Simulation summary

- gas-phase reaction WOCl4 + CH3CH(CH3)OH → WO(CH3CH(CH3)O)Cl3 + HCl: ωB97M-V//ωB97X-D3(BJ) (remark: this method missed its lab check on activation energies) enthalpic barrier at 298 K from infinitely separated reactants along the singlet reaction path -14.5 kJ mol⁻¹
- amorphous Si2N2O with 1.7 NH2, 3.4 OH and 3.4 NH per nm², etch step (*N)(*O)2Si(NH2) + HF(g) + NH3(g) → (*N)(*O)2SiF + NH3(g) + NH3(g) (HF replacing NH2, with NH3 as the proton's relay), at the Si that starts bonded to O at 1.63, O at 1.64, N at 1.71 and N at 1.72 Å, whose 1.71 Å bond breaks, 1.18 nm² cell: r2SCAN+rVV10 (remark: its edge-sharing tetrahedra may be unusually reactive; one patch of a glass that a learned potential made; one site of one small amorphous model; the surface is metastable, as it has a lower form) ZPE(separated products) − ZPE(separated reactants) 0.04 eV